DFT results

Within SCAN, NbAg7 in Fm-3m (remark: doubtful: a missing or small moment may come from starting with too little spin, or none) is found to have a N(E) within ~0.2 eV of E$_{F}$ of 1.110 states/eV per atom.

Within DFT (r2SCAN), DyAgCu4 in F-43m is found to have a N(E) within ~0.2 eV of E$_{F}$ of 1.371 states/eV per atom, a degree of spin polarisation around E$_{F}$ of -59.46 % and a maximum atom-resolved spin moment of 4.654 μB.

MgGa in C2/m, no. 12 (uniaxial [001] strain of +1.6%) was studied in HSE12s (remark: doubtful: the cells may differ in a second way, such as a distortion that only some of them made, so their differences needn't come from the stated change), where its N(E) within ~0.2 eV of E$_{F}$ equals 0.294 states/eV per atom and its average band velocity magnitude at E$_{F}$ equals 11.85 10⁵ m/s.

Ti$_{2}$TaV$_{3}$C$_{4}$ in P$\bar{3}$m1, no. 164 (pressurized to 4 GPa) was studied in mBEEF, where its N(E) within ~0.2 eV of E$_{F}$ equals 0.452 states/eV per atom, its degree of spin polarisation around E$_{F}$ equals 20.17 % and its maximum atom-resolved spin moment equals 1.090 μB.

Within MS0, PtAgRu6 in P2/m is found to have a N(E) within ~0.2 eV of E$_{F}$ of 0.872 states/eV per atom.

Within r2SCAN-L, Nb$_{2}$TaMo$_{6}$ in C2/m, no. 12 is found to have a N(E) within ~0.2 eV of E$_{F}$ of 0.509 states/eV per atom.

Within DFT-PBEsol, Co2MnGa in P4/mmm (started as P4/mmm (form 1)) is found to have a N(E) within ~0.2 eV of E$_{F}$ of 0.696 states/eV per atom, an average band velocity magnitude at E$_{F}$ of 2.445 10⁵ m/s, a degree of spin polarisation around E$_{F}$ of 80.69 %, a Voigt–Reuss–Hill shear modulus of 95.29 GPa, a Young's modulus E in the Hill approximation of 248.6 GPa and an elastic stiffness c11 of 281.9 GPa.

Within DFT (LDA), MgLaIrGe$_{2}$ in I$\bar{4}$m2, no. 119 (uniaxial [001] strain of +1.2%) is found to have a N(E) within ~0.2 eV of E$_{F}$ of 0.493 states/eV per atom.

Within hybrid DFT (HSE06), Pd$_{3}$Ni$_{2}$ in C2/c, no. 15 (spins antiparallel between neighbouring (001) planes) is found to have a N(E) within ~0.2 eV of E$_{F}$ of 0.306 states/eV per atom and a maximum atom-resolved spin moment of 1.578 μB.

ScAgNiGa in P6$_{3}$mc, no. 186 was studied in DFT (r2SCAN), where its N(E) within ~0.2 eV of E$_{F}$ equals 0.523 states/eV per atom.

Within DFT-PBEsol, CuZrP2 in P4/nmm (at 1.5 GPa) is found to have a N(E) within ~0.2 eV of E$_{F}$ of 0.328 states/eV per atom.

Pd$_{5}$In in Cmmm, no. 65 (+3.6% [010]/[100] shear strain) was studied in vdW-DF-cx, where its N(E) within ~0.2 eV of E$_{F}$ equals 0.892 states/eV per atom.